First-principles data

scalar-relativistic LDA gives an isolated pair of neutral V and Cs atoms (lowest electronic state found, classical scattering by the repulsive part of the potential, by centre-of-mass energy) (remark: not checked against measurements) a momentum-transfer cross section (at 100 eV) of 4.68 Å², a momentum-transfer cross section (at 300 eV) of 2.87 Å², a momentum-transfer cross section (at 1000 eV) of 1.49 Å² and a momentum-transfer cross section (at 3000 eV) of 0.772 Å².
scalar-relativistic ωB97M-V gives a single gas-phase pair of neutral F and Pt atoms (lowest-energy electronic solution found, classical scattering integral over the repulsive part of the pair potential, energy as ECM) (remark: not checked against measurements) a momentum-transfer cross section (at 100 eV) of 3.10 Å², a momentum-transfer cross section (at 300 eV) of 1.92 Å², a momentum-transfer cross section (at 1000 eV) of 1.02 Å² and a momentum-transfer cross section (at 3000 eV) of 0.503 Å².
scalar-relativistic ωB97M-V predicts that an isolated pair of neutral Al and In atoms (lowest electronic state found, classical scattering by the repulsive part of the potential, by centre-of-mass energy) (remark: not checked against measurements) has a momentum-transfer cross section (at 100 eV) of 3.79 Å², a momentum-transfer cross section (at 300 eV) of 2.31 Å², a momentum-transfer cross section (at 1000 eV) of 1.15 Å² and a momentum-transfer cross section (at 3000 eV) of 0.550 Å².
scalar-relativistic MP2 predicts that a single gas-phase pair of neutral Pd and Hf atoms (lowest-energy electronic solution found, classical scattering integral over the repulsive part of the pair potential, energy as ECM) (remark: not checked against measurements; less sure, as one determinant describes the pair poorly; far from CCSD(T), as second order isn't enough) has a momentum-transfer cross section (at 100 eV) of 4.77 Å², a momentum-transfer cross section (at 300 eV) of 3.21 Å², a momentum-transfer cross section (at 1000 eV) of 1.92 Å² and a momentum-transfer cross section (at 3000 eV) of 1.09 Å².
scalar-relativistic ωB97M-V predicts that a single gas-phase pair of neutral As and Sr atoms (lowest-energy electronic solution found, classical scattering integral over the repulsive part of the pair potential, energy as ECM) (remark: not checked against measurements) has a momentum-transfer cross section (at 100 eV) of 4.60 Å², a momentum-transfer cross section (at 300 eV) of 2.76 Å², a momentum-transfer cross section (at 1000 eV) of 1.46 Å² and a momentum-transfer cross section (at 3000 eV) of 0.771 Å².
scalar-relativistic CCSD(T) predicts that a single gas-phase pair of neutral Se and Au atoms (lowest-energy electronic solution found, classical scattering integral over the repulsive part of the pair potential, energy as ECM) (remark: not checked against measurements) has a momentum-transfer cross section (at 100 eV) of 4.86 Å², a momentum-transfer cross section (at 300 eV) of 3.21 Å², a momentum-transfer cross section (at 1000 eV) of 1.84 Å² and a momentum-transfer cross section (at 3000 eV) of 1.01 Å².
scalar-relativistic CCSD(T) predicts that a single gas-phase pair of neutral Cr and Cu atoms (lowest-energy electronic solution found, classical scattering integral over the repulsive part of the pair potential, energy as ECM) (remark: not checked against measurements; less sure, as one determinant describes the pair poorly) has a momentum-transfer cross section (at 100 eV) of 3.26 Å², a momentum-transfer cross section (at 300 eV) of 1.97 Å², a momentum-transfer cross section (at 1000 eV) of 1.05 Å² and a momentum-transfer cross section (at 3000 eV) of 0.552 Å².
scalar-relativistic MP2 gives a single gas-phase pair of neutral Tl and Pb atoms (lowest-energy electronic solution found, classical scattering integral over the repulsive part of the pair potential, energy as ECM) (remark: not checked against measurements) a momentum-transfer cross section (at 100 eV) of 6.31 Å² and a momentum-transfer cross section (at 300 eV) of 4.26 Å².
scalar-relativistic LDA predicts that a single gas-phase pair of neutral Ni and As atoms (lowest-energy electronic solution found, classical scattering integral over the repulsive part of the pair potential, energy as ECM) (remark: not checked against measurements) has a momentum-transfer cross section (at 100 eV) of 3.51 Å², a momentum-transfer cross section (at 300 eV) of 2.28 Å², a momentum-transfer cross section (at 1000 eV) of 1.24 Å² and a momentum-transfer cross section (at 3000 eV) of 0.630 Å².
scalar-relativistic MP2 gives a single gas-phase pair of neutral Zn and Cd atoms (lowest-energy electronic solution found, classical scattering integral over the repulsive part of the pair potential, energy as ECM) (remark: not checked against measurements) a momentum-transfer cross section (at 100 eV) of 4.44 Å².
scalar-relativistic ωB97M-V predicts that a single gas-phase pair of neutral Ag and Sn atoms (lowest-energy electronic solution found, classical scattering integral over the repulsive part of the pair potential, energy as ECM) (remark: not checked against measurements) has a momentum-transfer cross section (at 100 eV) of 5.39 Å², a momentum-transfer cross section (at 300 eV) of 3.52 Å², a momentum-transfer cross section (at 1000 eV) of 1.97 Å² and a momentum-transfer cross section (at 3000 eV) of 1.08 Å².
scalar-relativistic r²SCAN gives a single gas-phase pair of neutral Mg and Kr atoms (lowest-energy electronic solution found, classical scattering integral over the repulsive part of the pair potential, energy as ECM) (remark: not checked against measurements) a momentum-transfer cross section (at 100 eV) of 3.61 Å², a momentum-transfer cross section (at 300 eV) of 1.95 Å², a momentum-transfer cross section (at 1000 eV) of 0.957 Å² and a momentum-transfer cross section (at 3000 eV) of 0.433 Å².
scalar-relativistic r²SCAN predicts that an isolated pair of neutral Cu and Hg atoms (lowest electronic state found, classical scattering by the repulsive part of the potential, by centre-of-mass energy) (remark: not checked against measurements) has a momentum-transfer cross section (at 100 eV) of 4.68 Å², a momentum-transfer cross section (at 300 eV) of 2.99 Å², a momentum-transfer cross section (at 1000 eV) of 1.68 Å² and a momentum-transfer cross section (at 3000 eV) of 0.941 Å².
scalar-relativistic Hartree-Fock gives a single gas-phase pair of neutral Na and Ge atoms (lowest-energy electronic solution found, classical scattering integral over the repulsive part of the pair potential, energy as ECM) (remark: not checked against measurements) a momentum-transfer cross section (at 100 eV) of 2.89 Å², a momentum-transfer cross section (at 300 eV) of 1.71 Å², a momentum-transfer cross section (at 1000 eV) of 0.819 Å² and a momentum-transfer cross section (at 3000 eV) of 0.372 Å².
scalar-relativistic MP2 predicts that a single gas-phase pair of neutral H and W atoms (lowest-energy electronic solution found, classical scattering integral over the repulsive part of the pair potential, energy as ECM) (remark: not checked against measurements; less sure, as one determinant describes the pair poorly) has a momentum-transfer cross section (at 300 eV) of 0.579 Å², a momentum-transfer cross section (at 1000 eV) of 0.225 Å² and a momentum-transfer cross section (at 3000 eV) of 0.0833 Å².
scalar-relativistic ωB97M-V gives an isolated pair of neutral Rh and I atoms (lowest electronic state found, classical scattering by the repulsive part of the potential, by centre-of-mass energy) (remark: not checked against measurements) a momentum-transfer cross section (at 100 eV) of 5.37 Å², a momentum-transfer cross section (at 300 eV) of 3.52 Å², a momentum-transfer cross section (at 1000 eV) of 1.98 Å² and a momentum-transfer cross section (at 3000 eV) of 1.08 Å².
scalar-relativistic MP2 gives a single gas-phase pair of neutral Ca and Hg atoms (lowest-energy electronic solution found, classical scattering integral over the repulsive part of the pair potential, energy as ECM) (remark: not checked against measurements) a momentum-transfer cross section (at 100 eV) of 4.70 Å².
scalar-relativistic MP2 gives a single gas-phase pair of neutral F and La atoms (lowest-energy electronic solution found, classical scattering integral over the repulsive part of the pair potential, energy as ECM) (remark: not checked against measurements) a momentum-transfer cross section (at 100 eV) of 3.13 Å², a momentum-transfer cross section (at 300 eV) of 1.98 Å² and a momentum-transfer cross section (at 1000 eV) of 0.999 Å².
scalar-relativistic CCSD(T) predicts that a single gas-phase pair of neutral Mg and Hf atoms (lowest-energy electronic solution found, classical scattering integral over the repulsive part of the pair potential, energy as ECM) (remark: not checked against measurements; less sure, as one determinant describes the pair poorly) has a momentum-transfer cross section (at 100 eV) of 3.84 Å², a momentum-transfer cross section (at 300 eV) of 2.21 Å², a momentum-transfer cross section (at 1000 eV) of 1.12 Å² and a momentum-transfer cross section (at 3000 eV) of 0.566 Å².
scalar-relativistic ωB97M-V gives the isolated neutral He–He diatomic system (lowest-energy electronic solution found, classical scattering integral over the repulsive part of the pair potential, energy as ECM) (remark: the same calculation in r2SCAN missed its lab check on noble gases' repulsion below 80 eV) a momentum-transfer cross section (at 100 eV) of 0.307 Å² and a momentum-transfer cross section (at 300 eV) of 0.0824 Å².
scalar-relativistic LDA predicts that a single gas-phase pair of neutral Na and P atoms (lowest-energy electronic solution found, classical scattering integral over the repulsive part of the pair potential, energy as ECM) (remark: not checked against measurements) has a momentum-transfer cross section (at 100 eV) of 2.36 Å², a momentum-transfer cross section (at 300 eV) of 1.33 Å², a momentum-transfer cross section (at 1000 eV) of 0.588 Å² and a momentum-transfer cross section (at 3000 eV) of 0.233 Å².
scalar-relativistic r²SCAN predicts that a single gas-phase pair of neutral Ge and Xe atoms (lowest-energy electronic solution found, classical scattering integral over the repulsive part of the pair potential, energy as ECM) (remark: not checked against measurements) has a momentum-transfer cross section (at 100 eV) of 5.07 Å², a momentum-transfer cross section (at 300 eV) of 3.09 Å², a momentum-transfer cross section (at 1000 eV) of 1.71 Å² and a momentum-transfer cross section (at 3000 eV) of 0.891 Å².
scalar-relativistic Hartree-Fock predicts that an isolated pair of neutral Ar and Ta atoms (lowest electronic state found, classical scattering by the repulsive part of the potential, by centre-of-mass energy) (remark: not checked against measurements) has a momentum-transfer cross section (at 100 eV) of 4.45 Å², a momentum-transfer cross section (at 300 eV) of 2.66 Å², a momentum-transfer cross section (at 1000 eV) of 1.39 Å² and a momentum-transfer cross section (at 3000 eV) of 0.718 Å².
scalar-relativistic r²SCAN gives a single gas-phase pair of neutral Na and Sn atoms (lowest-energy electronic solution found, classical scattering integral over the repulsive part of the pair potential, energy as ECM) (remark: not checked against measurements) a momentum-transfer cross section (at 100 eV) of 3.61 Å², a momentum-transfer cross section (at 300 eV) of 2.18 Å², a momentum-transfer cross section (at 1000 eV) of 1.06 Å² and a momentum-transfer cross section (at 3000 eV) of 0.502 Å².